First-principles data

[PBEsol] SrLi4Sb2 (R-3m), strained +4.5% in shear between [1-100] and [0001] (remark: without LO-TO splitting): highest zone-center phonon frequency = 398 cm⁻¹
[HSE06] AlInZr2 (P4/mmm), under biaxial strain of +1% in the (100) plane, other dimensions fixed (remark: without LO-TO splitting): highest zone-center phonon frequency = 294 cm⁻¹
[PET-OMAD-S (machine-learned potential)] HgCdMgS3 (P-4m2) (remark: without LO-TO splitting): highest zone-center phonon frequency = 367 cm⁻¹
[SevenNet-l3i5 (machine-learned potential)] In2CoZr6 (P-62m) (remark: without LO-TO splitting): highest zone-center phonon frequency = 188 cm⁻¹
[PBEsol] GeSiO4 (P2/c) (remark: without LO-TO splitting): highest zone-center phonon frequency = 845 cm⁻¹
[PBEsol] Mn7S3Te4 (Imm2) (remark: not the ground state; without LO-TO splitting): highest zone-center phonon frequency = 305 cm⁻¹
[r2SCAN+D3(BJ)] Al2MgSe4 (I-42m) (remark: without LO-TO splitting): highest zone-center phonon frequency = 422 cm⁻¹
[GFN1-xTB (tight binding)] 1T-TiS2, strained +1.2% in shear between [1-100] and [11-20] (remark: without LO-TO splitting): highest zone-center phonon frequency = 312 cm⁻¹